Computed values

| formula | system | theory | remark | lower-bound log₁₀ uptake-rate ratio, TiN(100)/SiO$_{2}$, at 150 °C | lower-bound log₁₀ uptake-rate ratio, TiN(100)/SiO$_{2}$, at 250 °C | upper limit of the base-10 logarithm of the uptake rate on TiN(100) relative to SiO$_{2}$ at 150 °C | upper limit of the base-10 logarithm of the uptake rate on TiN(100) relative to SiO$_{2}$ at 250 °C |
|---|---|---|---|---|---|---|---|
| bare TiN(100) vs. a-SiO$_{2}$, σ(OH) = 4.1 nm⁻² | initial uptake of tetrakis(dimethylamido)molybdenum after the inhibitor acetic acid (100 Pa; a full layer wherever it stays), 10 Pa precursor partial pressure | transition-state theory on r2SCAN+rVV10 (no better than guessing on published processes) | this method missed its lab check on sticking probabilities; first steps on ideal surfaces, not a film's selectivity; one patch of a glass that a learned potential made; the limits are for a further step that takes 1 s or no time; the slab has a lower form; this approach missed its lab check on selectivity; uptake on SiO2 is rough; uptake on TiN(100) may be too low | -35.6 | -29.1 | -31.4 | -25.8 |